Crystal & Case & Theory & Remark & Result \\
\hline
S substituting for Co at the coincidence interface of Si-terminated CoSi2(111) with Ta-terminated WC-type TaN(0001) & substituting for Co 1.5 Å from the interface plane, one solute atom per 0.86 nm², matched at 7:12 surface cells, rotated by 10.9°, TaN strained by -2.2% and -2.2% & r²SCAN & not checked against measurements; an idealized interface, with no sites tried inside the TaN & segregation energy relative to a substitutional site in bulk CoSi2 (negative = favorable segregation) 0.83 eV \\
Si replacing Co at the Σ3 (112)[1-10] symmetrical tilt grain boundary in C1 CoSi2 & substituting for Co 2.0 Å from the boundary plane, one antisite atom per 1.04 nm² & r²SCAN & not checked against measurements & segregation energy relative to a substitutional site in bulk CoSi2 (negative = favorable segregation) 0.49 eV \\
S substituting for Co at the coincidence interface of Si-terminated CoSi2(111) with Ti(0001) & one solute atom per 0.86 nm², matched at 7:12 surface cells, rotated by 10.9°, Ti strained by -2.2% and -2.2% & RPBE & not checked against measurements; an idealized interface, with no sites tried inside the Ti; the partner has distorted; a lower, rearranged form isn't counted; the interface was relaxed in a higher electronic state & segregation energy at the most stable site, relative to a substitutional site in bulk CoSi2 (negative = favorable segregation) -0.25 eV \\
Al substituting for Si at the coincidence interface of Si-terminated CoSi2(111) with Si-terminated 3C-SiC(111) & substituting for Si 2.3 Å from the interface plane, one solute atom per 1.10 nm², matched at 9:13 surface cells, rotated by 13.9°, SiC strained by 1.5% and 1.5% & r²SCAN & not checked against measurements; an idealized interface, with no sites tried inside the SiC & segregation energy relative to a substitutional site in bulk CoSi2 (negative = favorable segregation) -0.37 eV \\
Co_Si substitutional defect at the coincidence-site-lattice interface of Si-terminated CoSi2(111) and Ru(0001) & substituting on the most open Si site, one antisite atom per 0.86 nm², matched at 7:13 surface cells, rotated by 5.2°, Ru strained by 2% and 2% & r²SCAN & not checked against measurements; an idealized interface, with no sites tried inside the Ru; the antisite atom relaxes over 1 Å off that site & segregation energy relative to a substitutional site in bulk CoSi2 (negative = favorable segregation) 0.43 eV \\
Co substituting for Si at the coincidence interface of Si-terminated CoSi2(111) with N-terminated wurtzite AlN(000-1) & substituting for Si 3.2 Å from the interface plane, one antisite atom per 1.10 nm², matched at 9:13 surface cells, rotated by 13.9°, AlN strained by 0.7% and 0.7% & r²SCAN & not checked against measurements; an idealized interface, with no sites tried inside the AlN; the antisite atom relaxes over 1 Å off that site & segregation energy relative to a substitutional site in bulk CoSi2 (negative = favorable segregation) -0.62 eV \\
S substituting for Co at the coincidence interface of Si-terminated CoSi2(111) with β-Si3N4(0001) & substituting on the most open Co site, one solute atom per 0.49 nm², matched at 4:1 surface cells, rotated by 0°, Si3N4 strained by -1.2% and -1.2% & r²SCAN & not checked against measurements; an idealized interface, with no sites tried inside the Si3N4 & segregation energy relative to a substitutional site in bulk CoSi2 (negative = favorable segregation) -0.79 eV \\